- OH-terminated α-cristobalite SiO2(101) with 4.9 OH nm⁻² as single silanols, reaction O-H* + BH3 → O-BH2* + H2 (first ligand exchange), simulation cell of area 1.63 nm²: r²SCAN+rVV10 length of the newly formed B–O bond in the product 1.36 Å